free-standing wurtzite (P6_3mc) GaN(0001) slab with 2 cation layers, (2×2) cell, OH⁻(ads) on the (+) face, H⁺(ads) on the (−) face, 3 of each per 35 Å² / r²SCAN+rVV10 (remark: not checked against measurements) / mean bond length of N bound to 4 cations (at the polarization's positive face) 1.96 Å / mean Bader charge of N bound to 4 cations (at the polarization's positive face) -1.60 e / mean bond length of OH bound to 1 cation (at the polarization's positive face) 1.84 Å / mean Bader charge of OH bound to 1 cation (at the polarization's positive face) -0.66 e / mean bond length of OH bound to 2 cations (at the polarization's positive face) 2.00 Å / mean Bader charge of OH bound to 2 cations (at the polarization's positive face) -0.63 e
gas-phase dissociative electron attachment e⁻ + SiMe2(OH) → SiMe(OH) + CH3⁻ / r²SCAN-D4//ωB97X-D3(BJ) (remark: not checked against measurements) / thermochemical threshold energy at 0 K 2.46 eV
adsorbed SiBr2 on the Si-terminated (111) surface of C54-phase TiSi2 at a preadsorbed Si coverage of 17.6 atoms nm⁻², A = 1.36 nm² / RPBE//rev-vdW-DF2 (remark: the same calculation in rev-vdW-DF2 missed its lab check on clean surfaces; the surface itself rearranges; the layer rearranges into a lower form than its reference; the layer has a lower arrangement that the search missed; the search may have missed a lower arrangement of the layer) / adsorption energy (negative if bound) -2.26 eV
amorphous multicomponent oxide with In, Ga and Zn cations in a mole ratio of 10:1:1, O atom (bonded to 3 In at 2.08 to 2.17 Å) (the higher in coupling of 2 such), quenched sample no. 4, free of defects / LAK on r²SCAN geometries (remark: such values missed their lab check; a learned potential made the glass) / quadrupole coupling C_Q of ¹⁷O 4.87 MHz